DFT results

Formula; Symmetry; Case; Method; Remark; Result
amorphous HfO2 on monolayer WSe2; -; "W atom (bonded to 5 Se at 2.47 to 2.55 Å; 2.6 Å from the defect's centre; 3.0 Å into the monolayer WSe2 from the other interface) at a Se vacancy (charge -2; 1.6 Å into the monolayer WSe2 from the interface) in a stack"; PBEsol ΔSCF on HSE06+D3(BJ) geometries; "atoms' shifts narrowly missed their lab check; one small model of the interface"; "W 4f core-level shift vs. the average line in pristine monolayer WSe₂ -1.15 eV; initial-state part of the W 4f shift (relative to the mean line inside the monolayer WSe2 without the defect) -1.09 eV; final-state (screening) part of the W 4f shift (relative to the mean line inside the monolayer WSe2 without the defect) -0.06 eV"
wurtzite gallium mononitride; -; interstitial Pt, charge +3, spin 1/2, about C1 symmetry, nucleus: Ga with 4 N at 1.82 to 2.08 Å and 1 Pt at 2.40 Å, 2.4 Å from the atom with the most spin; r2SCAN on HSE06 geometries; this charge is never the stable one; "C_Q(⁶⁹Ga) -59.1 MHz; site spin magnetisation (Voronoi-cell integration) -0.004 electrons"
c-boron nitride; -; B-site Mn, charge +2, spin 1, about Td symmetry, nucleus: B with 4 N at 1.56 to 1.57 Å, 3.63 Å from the atom with the most spin, mean of 6 alike; r2SCAN on HSE06 geometries; in a test radical the isotropic part was over 25% off the all-electron value; "¹¹B Fermi contact term A_iso 0.28 MHz; ¹¹B anisotropic hyperfine constant b (A∥ = a + 2b) 0.60 MHz"
interstitial H in amorphous In-Mg oxide (In:Mg = 5:1); -; Fermi level at the conduction band minimum, against ½H2; HISS; "a learned potential made the glass; not checked against measurements; some of its traps are shallow in r2SCAN, and may ionise in a larger cell"; std. dev. of formation energy over sites, q = -1 0.38 eV
elemental silicon; Fd-3m, No. 227; substitutional W on the Si site at the 30° Shockley partial dislocation, Burgers vector 1/6⟨112⟩, line along ⟨110⟩, glide plane (111), core structure: glide set, with its core atoms paired along the line, one defect per 15.4 Å of line; dielectric-dependent r2SCAN hybrid on r2SCAN geometries; the same calculation in r2SCAN missed its lab check; defect–dislocation binding energy for q = 0, positive for attraction 0.40 eV
sinoite (disilicon dinitride oxide); -; Si-site P complexed with N-site C, charge +1, spin 1/2, about C1 symmetry, nucleus: Si with 1 O at 1.69 Å and 3 N at 1.71 Å, 4.29 Å from the atom with the most spin; DFT-HSE06; the isotropic part lacks core polarization; "²⁹Si principal hyperfine coupling constant (smallest in magnitude) -3.23 MHz; ²⁹Si A-tensor principal component of second-largest magnitude -3.32 MHz; ²⁹Si principal hyperfine coupling constant of largest magnitude -5.53 MHz"
the reaction Al(CH3)3(g) + RuO4(g) → RuAl(s) + 3 CO(g) + 9/2 H2(g) + 1/2 O2(g); -; -; ωB97M(2) with measured sublimation enthalpies and rev-vdW-DF2's formation energy of the solid; the same calculation in ωB97M-V missed its lab check; heat of reaction at 298 K (ΔH) -1.28 eV
gadolinium-doped HfO₂, monoclinic P21/c polymorph, 6.25% cation-site substitution, 1.56% of O sites vacant as compensation; -; coherent with the (001) plane of the polar phase at +2% biaxial strain, in its own most stable orientation, one SQS supercell (Hf₃₀Gd₂O₆₃); HSE06 on r2SCAN+rVV10 geometries; not checked against measurements; ΔE vs. polar Pca21 film -82.1 meV per formula unit